First-principles data

formula  symmetry  functional  lowest optical phonon at the zone centre (negative if imaginary) [cm⁻¹]
Ba3O2Se  P-3m1  SevenNet-0 (machine-learned potential)  45.06
cubic antiperovskite Ca3NP  -  DFT-r2SCAN  104.8